crystal  theory  reacting W-H bond length in reactant 1 [Å]  first-reactant Mayer bond order for the W–H bond that undergoes reaction  net charge on the W atom in reactant 1 by Hirshfeld partitioning [e]  length of the reacting H–O bond in the second reactant [Å]  MBO of the reacting H–O bond in reactant 2
gas-phase protolysis WH2Cp2 + CH3CH(CH3)OH → WH(CH3CH(CH3)O)Cp2 + H2  ωB97X-D3(BJ)  1.70  0.90  0.17  0.96  0.98